Crystal; System; Functional; Remark; Result
free-standing (100)-oriented anatase TiO2 film (I41/amd, 8 cation layers thick); under -2% biaxial strain, clean surfaces; PBEsol on r2SCAN+rVV10 geometries; "not checked against measurements; these methods wrongly put other TiO2 phases below rutile"; "energy relative to the bulk rutile (P42/mnm) phase without strain 139.0 meV per cation; energy of the equally strained crystal that it was cut from relative to the bulk rutile (P42/mnm) phase without strain -36.3 meV per cation"
amorphous In-Ga-Zn-O (In:Ga:Zn = 2:1:1); "O atom (bonded to 2 In, 1 Ga and 1 Zn; 4.00 Å from the defect) at interstitial H (charge -1; as H on metal; nearest metals In at 1.7 Å, In at 2.1 Å, Zn at 2.5 Å, In at 3.2 Å and In at 3.4 Å)"; DFT (r2SCAN); "not checked against measurements; a learned potential made the glass; usually not the lowest form at this charge; includes a lasting rearrangement of the glass; without the cell's charged background, about 0.2 eV higher per unit of positive charge; with the core hole its sign may differ"; "initial-state O 1s core-level shift (CLS) from the mean O binding energy in the defect-free film -0.11 eV; initial-state O 1s core-level binding energy shift relative to the same atom in the defect-free structure 0.16 eV"
the (20-25)[1-210] symmetric tilt grain boundary in hcp Ru; -; RPBE; not checked against measurements; ideal work of separation 4.32 J m⁻²
H atom elimination from AsH(CF3) upon gas-phase electron capture to leave the As(CF3)⁻ anion; -; B2GP-PLYP-D3(BJ)//ωB97X-D3(BJ); not checked against measurements; thermodynamic threshold (T = 0 K) 1.16 eV
amorphous HfO2 on amorphous InGaZn4O7; "O vacancy with added NH (charge 0; 1.2 Å into the amorphous InGaZn4O7 from the interface; nearest its centre are H at 0.5 Å, N at 0.5 Å and Ga at 2.0 Å) in a stack"; PBEsol on HSE06 geometries; "atoms' shifts narrowly missed their lab check; one small model of the interface"; "defect-induced ΔE_B(O 1s) (initial state, averaged over 2 atoms 2.9 Å from the defect center, lower of 2 distinct values there) -0.07 eV; defect-induced ΔE_B(O 1s) (initial state, one atom 2.9 Å from the defect center, higher of 2 distinct values there) -0.02 eV; defect-induced O 1s core-level binding energy shift (initial-state approximation, mean of 2 atoms at 3.2 Å from the defect centre) 0.01 eV; defect-induced initial-state Zn 2p core-level shift for one atom 3.3 Å from the defect center 0.04 eV; defect-induced ΔE_B(O 1s) (initial state, averaged over 2 atoms 3.5 Å from the defect center, lower of 2 distinct values there) 0.00 eV; defect-induced ΔE_B(O 1s) (initial state, one atom 3.5 Å from the defect center, higher of 2 distinct values there) 0.10 eV"
splitting of chemisorbed HN(CH3)2 into adsorbed N(CH3)2 and a hydrogen adatom on Al-terminated RuAl(100); -; r2SCAN+rVV10//rev-vdW-DF2; not checked against measurements; energy of reaction with all species adsorbed separately 0.16 eV
monoclinic gallium oxide; chromium-on-gallium substitution (CrGa), 6-coordinate Ga site, mean Ga–O bond length 2.00 Å, spin-only moments 2 μB (charge +1) and 3 μB (charge 0); DFT (r2SCAN); -; "ΔQ (+1/0) 1.26 amu^½ Å; largest single-atom relaxation between charge states +1 and 0 0.08 Å"
amorphous In-Ga-Zn-O (In:Ga:Zn = 4:2:3); "Ga atom (with a share of the trapped electrons; neighbours O at 1.85, 1.85 and 1.87 Å; nearest metal In at 2.57 Å; 2.69 Å from the defect) at interstitial H (charge -1; as a hydroxyl; nearest metals Zn at 2.4 Å, Zn at 2.6 Å, Ga at 2.7 Å, In at 2.8 Å and In at 2.8 Å)"; LAK ΔSCF on r2SCAN geometries; "not checked against measurements; a learned potential made the glass; metals trap two of the electrons, and in HSE06 such forms are almost never as stable as charge +1; without the cell's charged background, about 0.2 eV higher per unit of positive charge"; core-electron binding energy shift ΔCEBE of Ga 2p from the Ga mean in the defect-free film -0.66 eV
gaseous COCl2; name: carbonyl chloride; CCSD(T)//ωB97X-D3(BJ); -; "vertical IP 11.90 eV; adiabatic ionisation potential (AIP) 11.52 eV"
gas-phase dissociative ionization e⁻ + ZrF4(PMe3) → ZrF3(PMe3)⁺ + F + 2 e⁻; -; PBE0-D3(BJ)//ωB97X-D3(BJ); not checked against measurements; thermodynamic threshold (T = 0 K) 11.96 eV
Mo native oxide, modeled as a-MoO3 with 4.1 OH/nm²; reaction O-H* + MoO2Cl2 → O-MoO2Cl* + HCl, supercell area 1.46 nm², p_gas = 10 Pa; transition-state theory on optB88-vdW//r2SCAN+rVV10; "r2SCAN+rVV10 missed its lab check on sticking probabilities; an upper limit; from a constrained structure, not a true saddle; one patch of a glass that a learned potential made; with estimated vibrations"; "Arrhenius parameter E_a for the rate constant from the adsorbed state at 250 °C 0.94 eV; log10 of the surface reaction rate constant relative to the adsorbed state, k in s⁻¹, T = 250 °C 4.1; log10 of the reaction probability at 250 °C -5.5"
baddeleyite-type hafnium oxide; carbon-on-oxygen substitution (CO), charge -1, spin 1/2, on the O site with 4 Hf at a mean 2.20 Å, about C1 symmetry, nucleus: O with 4 Hf at 2.15 to 2.22 Å, 2.69 Å from the atom with the most spin; r2SCAN on HSE06 geometries; this charge is never the stable one; "¹⁷O quadrupole coupling constant -0.71 MHz; site spin magnetisation (Voronoi-cell integration) 0.032 electrons"
amorphous In-Ga-Zn-O (In:Ga:Zn = 2:1:3); "O atom (bonded to 2 In and 2 Zn; 3.20 Å from the defect) at an O vacancy holding one H (charge -1; as H on metal; the missing O was bonded to 1 In and 2 Zn; nearest metals Zn at 1.9 Å, Zn at 2.2 Å, In at 2.4 Å, In at 2.8 Å and Zn at 3.1 Å)"; LAK on r2SCAN geometries; "such values missed their lab check; a learned potential made the glass; it may ionize in a larger cell; metals trap two of the electrons, and in HSE06 such forms are almost never as stable as charge +1"; C_Q (e²qQ/h) of ¹⁷O 3.44 MHz
solid Ru(C5Me5)(CO)2Cl; molecular crystal, SG P21/c, 4 f.u./primitive cell; r2SCAN+rVV10//rev-vdW-DF2; the same calculation in rev-vdW-DF2 missed its lab check on differences between like compounds; "electronic energy change on sublimation (no vibrational terms) 122.6 kJ mol⁻¹; approximate solid-to-gas enthalpy change at 298 K (static energy change − 2RT) 117.7 kJ mol⁻¹"
one Y atom on suspended monolayer 1H-MoS2 where the two S atoms of one column are both exchanged for O; landing site, 81 atoms in the sheet supercell; HSE06+rVV10 on r2SCAN+rVV10 geometries; -; "energy of the highest occupied state referenced to the atom-side vacuum level -4.00 eV; E_LUMO vs. vacuum level on the side with the atom -3.52 eV"
Si(100)-(2×1):H with one H per dimer atom; reaction Mo(MeCp)(CO)2(NO) → Mo(MeCp)(CO)(NO)* + CO (Mo(MeCp)(CO)2(NO) = dicarbonyl(methylcyclopentadienyl)(nitrosyl)molybdenum), slab cell with a surface area of 1.18 nm²; r2SCAN+rVV10; this method missed its lab check on barriers; "reaction barrier from the adsorbed state 1.48 eV; ΔE_TS (vs. separated reactants) 0.91 eV"